Simulation summary

r²SCAN run on titanium monoaluminide in #123, L1₀, uniaxial strain perpendicular to (001), in-plane lattice clamped (remark: run without spin, though a magnetic state lies lower at the highest stress; past the first instability in r2SCAN) finished: minimum phonon frequency over q-points commensurate with a small supercell at a tensile strain of 6% (excluding acoustic modes at Γ, imaginary given as negative) = -1.25 THz, minimum phonon frequency over q-points commensurate with a small supercell at a tensile strain of 12% (excluding acoustic modes at Γ, imaginary given as negative) = -2.27 THz, minimum phonon frequency over q-points commensurate with a small supercell at a tensile strain of 18% (excluding acoustic modes at Γ, imaginary given as negative) = -1.55 THz, minimum phonon frequency over q-points commensurate with a small supercell at a tensile strain of 30% (excluding acoustic modes at Γ, imaginary given as negative) = -2.06 THz
ωB97M-V/SMD//B3LYP-D4 run on the third intermediate in the aqueous cleavage of the Si-O bond of SiF3-OSn(OH)3 (a cluster model of a silicate of Sn) by H3PO4, 3 further explicit waters, etchant at 1 mol/L, associative path; at this point: adduct finished: Wiberg index of the scissile Si–O bond to the leaving group = 0.47, IAO partial charge of the central Si = 1.96 e, IAO charge on the leaving O = -0.84 e
RPBE on r2SCAN geometries run on Pt on Ta's site in amorphous Ta4N5, mean over sites (remark: not checked against measurements; a learned potential made the glass; some hops differ from the host atom's; only 1 site gave a value; sites were chosen for an easy hop of the host's atom) finished: solute–vacancy binding energy for an adjacent Ta vacancy (positive = attraction) = 0.37 eV, vacancy-hop activation energy relative to Ta self-diffusion (migration barrier difference minus binding energy) = 0.81 eV
binary-encounter-Bethe (BEB) theory on G0W0 levels//ωB97X-D3(BJ) run on gaseous Hf(NH2)(NMe2), name: amido(dimethylamido)hafnium (remark: not checked against measurements) finished: 8 eV total electron ionisation (EI) cross-section = 1.17 Å², 10 eV total electron ionisation (EI) cross-section = 2.48 Å², 12 eV total electron ionisation (EI) cross-section = 3.91 Å², 15 eV total electron ionisation (EI) cross-section = 6.04 Å², 20 eV total electron ionisation (EI) cross-section = 9.71 Å², 30 eV total electron ionisation (EI) cross-section = 14.4 Å²
HSE06 (partly with r2SCAN force constants) + T-matrix run on cubic diamond (carbon), point defect Ni_C, -1 charge state with 3 unpaired e⁻ (remark: not checked against measurements; leaves out scattering by the defect's spin or reorientation; from a small supercell, whose images affect the defect strongly) finished: lowest phonon resonance frequency (sharp or broad resonance) in the scattering phase shifts = 8.1 THz
HSE run on ordered Hf0.5Zr0.5O2 in #7, H_i–F_O complex, at an O site coordinated by 1 Hf and 2 Zr (mean distance 2.11 Å), magnetic moment 1 μB in charge state +1 and 0 μB in charge state 0, metastable configuration in charge state +1 (remark: one charge is never the lowest (negative U); such barriers missed their lab check, and real ones can be far lower) finished: classical electron-capture energy barrier from the crossing of the configuration-coordinate curves, initial charge +1 = 0.60 eV, Marcus barrier height for electron trapping at the defect with charge +1 = 0.56 eV
rev-vdW-DF2 run on the reaction WOF4* → WOF3* + F* on Si-terminated tetragonal WSi2(112) precovered with 5.6 I per nm², 1.24 nm² cell (remark: this method missed its lab check on clean surfaces' barriers; the layer has a lower arrangement that the search missed; the surface itself rearranges; the layer rearranges into a higher form than its reference, and a lower one may exist; may include a further rebuilding of the surface; it binds differently on the clean surface; the clean surface's value is doubtful) finished: ΔEa,app (covered − clean), with gas-phase reference states = 1.21 eV
r2SCAN+rVV10//rev-vdW-DF2 run on the reaction CH2CH* → CH2* + CH* on Mo/Si-terminated tetragonal MoSi2(110) (remark: not checked against measurements) finished: ΔE_rxn (species adsorbed separately) = -0.96 eV
transition-state theory on PBEsol with r2SCAN+rVV10's prefactor run on a single Mo adatom at a B step (with a triangular microfacet) of Re(0001) (remark: the same calculation in r2SCAN+rVV10 missed its lab check on barriers; the prefactor is assumed, and may be tenfold off) finished: step-edge exchange rate per path for adatom descent at 25 °C = 0.0011 s⁻¹, step-edge exchange rate per path for adatom descent at 100 °C = 1.3 s⁻¹, step-edge exchange rate per path for adatom descent at 250 °C = 4300 s⁻¹, step-edge exchange rate per path for adatom descent at 400 °C = 390000 s⁻¹
DD-PBE0 on HSE06 geometries run on aluminium nitride, C_N–B_Al complex, charge +2, spin 1/2, about Cs symmetry, nucleus: N with 1 C at 1.53 Å and 3 Al at 1.88 to 2.02 Å, 1.53 Å from the atom with the most spin finished: ¹⁴N Fermi contact hyperfine constant = -0.13 MHz, ¹⁴N dipolar HFCC A_dip (A∥ = A_iso + 2A_dip) = 4.36 MHz, ¹⁴N nuclear quadrupole coupling constant = 3.57 MHz, atomic spin population (Voronoi partitioning) = 0.075 electrons
HSE run on beta-trisilicon tetranitride, Va_N–Hf_Si complex, charge-state-specific ground-state geometry (remark: not checked against measurements) finished: charge-state transition level (+1/0) referenced to the VBM = 2.15 eV, linear pressure coefficient of ε(+1/0) − E_VBM = 9 meV/GPa, pressure coefficient of EC − ε(+1/0) = 5 meV/GPa
r²SCAN run on ordered Mg0.25Zn0.75Se in #215, point defect Li_Zn, atomically ordered alloy finished: number of unpaired electrons in the 0 charge state = 1, number of unpaired electrons in the -1 charge state = 0.0
r²SCAN run on gold dialuminide in #225, V_Al–Ar complex, Ar coordinated by 4 Au and 6 Al finished: energy quantum of the softest of the three localised argon vibrations with the host held fixed = 17 meV, ħω_2 of Ar in the frozen host (ω1 ≤ ω2 ≤ ω3) = 17 meV, energy of the highest of the three local vibrational modes of Ar in a frozen host lattice = 17 meV
r2SCAN-D4//ωB97X-D3(BJ) run on gas-phase ligand-exchange reaction WBr5 + AlH(CH3)2 → WHBr4 + Al(CH3)2Br (remark: not checked against measurements; strong spin-orbit coupling is left out) finished: ΔH_rxn at 298 K = -93.4 kJ mol⁻¹
HSE run on anatase titanium(IV) oxide, point defect Y_Ti, charge 0, spin 1/2, about C2v symmetry, nucleus: O with 2 Ti at 2.14 Å and 1 Y at 2.33 Å, with the most spin (remark: a lower, rearranged state exists) finished: isotropic ¹⁷O hyperfine constant A_iso = -48.4 MHz, A_dip(¹⁷O) (A∥ = A_iso + 2A_dip) = -131 MHz, ¹⁷O quadrupole coupling constant = -14.7 MHz, quadrupolar asymmetry parameter ηQ = 0.31, atomic spin population (Voronoi partitioning) = 0.897 electrons, s-orbital spin population in the atom's PAW sphere = 0.013 electrons
transition-state theory on RPBE with r2SCAN+rVV10's prefactor run on individual V atom on the (0001) surface of Zn (remark: the same calculation in r2SCAN+rVV10 missed its lab check on barriers) finished: k_hop per path along the easiest direction (T = 25 °C) = 1.9e+06 s⁻¹, k_hop per path along the easiest direction (T = 100 °C) = 3.6e+07 s⁻¹, k_hop per path along the easiest direction (T = 250 °C) = 1e+09 s⁻¹, k_hop per path along the easiest direction (T = 400 °C) = 6.8e+09 s⁻¹
HISS run on polar orthorhombic hafnium dioxide in #29, point defect Sr_Hf, spin magnetic moments of 1 and 0 μB in charge states +1 and 0, respectively (remark: the same atoms are lower as another defect; such values missed their lab check) finished: Eem^vert (e⁻ capture, initial q = +1) = 4.25 eV, vertical photoionization energy for hole emission from charge state +1 = 2.72 eV
r2SCAN+rVV10//rev-vdW-DF2 run on fragmentation of surface-bound Mo(NH3)(CO)6 into surface-bound Mo(CO)6 and NH3 on the (001) face of beta-Mo2N terminated by molybdenum and nitrogen (remark: the same calculation in rev-vdW-DF2 missed its lab check; only an estimate, as no saddle converged) finished: activation energy (Ea) relative to the adsorbed reactant state = 0.65 eV
r²SCAN run on amorphous In-Ga-Zn oxide (In:Ga:Zn = 3:1:1), O atom (bonded to 3 In at 2.02 to 2.08 Å), defect-free, quenched sample 5 (remark: such values missed their lab check; a learned potential made the glass) finished: C_Q(¹⁷O) = 4.93 MHz, ηQ = 0.52
DD-PBE0 on HSE06 geometries run on gallium mononitride, F_i–Mn_Ga complex, charge +1, spin 1, about Cs symmetry, nucleus: Ga with 4 N at 1.93 to 1.98 Å, 3.23 Å from the atom with the most spin, mean of 2 alike (remark: may be spin-contaminated; the isotropic part lacks core polarization) finished: isotropic hyperfine parameter a(⁶⁹Ga) = 31.4 MHz, axial hyperfine coupling constant b of ⁶⁹Ga (with A∥ = a + 2b) = 0.88 MHz
r2SCAN+rVV10 run on hydroxylated α-Al2O3(0001) with 15.3 bridging OH/nm², reaction O-H* + (O)2BCl* → (O)3B* + HCl (later ligand exchange; following O-H* + BCl3 → O-BCl2* + HCl and then O-H* + O-BCl2* → (O)2BCl* + HCl; the grafted B is bonded to two O and one OH of the surface), cell cross-section 1.37 nm² parallel to the surface (remark: not checked against measurements) finished: reaction energy with products at infinite separation = 0.39 eV, surface reaction energy excluding product desorption = -0.14 eV, desorption energy of the gas-phase product = 0.54 eV
GGA-PBEsol run on hydrogen diffusing along a symmetric Σ3 (112)[1-10] tilt grain boundary in BCC tungsten (remark: the same calculation in r2SCAN missed its lab check) finished: solute segregation energy from the preferred site in bulk tungsten (negative for binding) = -0.67 eV
GGA-PBEsol run on w-Zn0.67Mg0.33O with 8.33% Sc and 4.17% compensating vacancies on the cation sublattice, 0 GPa, Zn26Mg16Sc4O48 quasirandom supercell, single configuration (remark: not checked against measurements) finished: open-circuit longitudinal sound velocity along the c axis = 5.92 km s⁻¹
HSE run on N_O point defect close to the interface of amorphous HfO2 on amorphous SiO2, 0.7 Å from interface 1 in a-HfO2, coordinated by 1 Hf and 1 Si (remark: one site in one model; a metastable level; this method missed its lab check; includes rebonding) finished: configuration coordinate displacement ΔQ for the +1/0 transition = 11.2 amu^½ Å